Experimentally, Nb0.5Mo0.5 (alloy, bcc, Im-3m) has a Debye temperature of 380 K (calorimetric). Within DFT-PBEsol, NbMo (space group C2/m) is found to have a Debye characteristic temperature from elastic data of 387.5 K.

MgPtPd2 (space group P4/mmm) was studied in hybrid DFT (HSE06), where its Debye characteristic temperature from elastic data equals 278.6 K.

Within PET-OMat-S (machine-learned potential), TaFeNi2 (space group I4/mmm) is found to have a Debye characteristic temperature from elastic data of 391.8 K.

Mg3GaN3 (space group P63/mmc) was studied in DFT (r2SCAN), where its Debye characteristic temperature from elastic data equals 435.7 K.

NaPtO6I (space group P312) was studied in DFT-PBEsol, where its Debye characteristic temperature from elastic data equals 323.9 K.

VCoGe (space group I4mm) was studied in DFT-PBEsol, where its Debye characteristic temperature from elastic data equals 435.8 K.

SrMg3SnN4 (space group Cm) was studied in DFT-PBEsol, where its Debye characteristic temperature from elastic data equals 459.9 K.

MgIn2Se2S2 (space group C2) was studied in DFT (r2SCAN), where its Debye characteristic temperature from elastic data equals 222.3 K.

Within DFT-PBEsol, Pd2AuSn (space group P4/mmm) is found to have a Debye characteristic temperature from elastic data of 220.7 K.

LiZnBN2 (space group I-4m2) was studied in DFT-PBEsol, where its Debye characteristic temperature from elastic data equals 434.9 K.

TaMo6Cr (space group Cmmm) was studied in DFT (r2SCAN), where its Debye characteristic temperature from elastic data equals 436.1 K.

Ca2ZnO3 (space group Immm) was studied in DFT (LDA), where its Debye characteristic temperature from elastic data equals 478.3 K.

BaAu2 (space group Cmmm) was studied in BLYP, where its Debye characteristic temperature from elastic data equals 140.9 K.

Within DFT (r2SCAN), BaSrSbI (space group R3m) is found to have a Debye characteristic temperature from elastic data of 160.5 K.

Ba3Zn2Pb2Si2 (space group Cm) was studied in DFT-PBEsol, where its Debye characteristic temperature from elastic data equals 226.5 K.

Within MACE-MPA-0 (machine-learned potential), Mn3Co (space group P-4m2) is found to have a Debye characteristic temperature from elastic data of 514.7 K.

Pt4In3Sn (space group I4/mmm) was studied in DFT (r2SCAN), where its Debye characteristic temperature from elastic data equals 116.2 K.

Within SevenNet-l3i5 (machine-learned potential), CoCu2 (space group P21/m) (remark: not the ground state) is found to have a Debye characteristic temperature from elastic data of 383.7 K.

ordered In0.75Ga0.25As0.5Sb0.5 (space group Pmm2) was studied in DFT (r2SCAN), where its Debye characteristic temperature from elastic data equals 236.3 K.

Cd2GeS4 (space group I-42m) was studied in DFT-PBEsol, where its Debye characteristic temperature from elastic data equals 215.4 K.

NbGa (space group Pnma) was studied in PET-OMat-S (machine-learned potential), where its Debye characteristic temperature from elastic data equals 388.9 K.

Mg4La2PtAg (space group Amm2) was studied in hybrid DFT (HSE06), where its Debye characteristic temperature from elastic data equals 241.9 K.

Within DFT-PBEsol, KAlSe2 (space group I-42d) is found to have a Debye characteristic temperature from elastic data of 162.8 K.

Within DFT-PBEsol, MnPtCoAl (space group F-43m) is found to have a Debye characteristic temperature from elastic data of 395.6 K.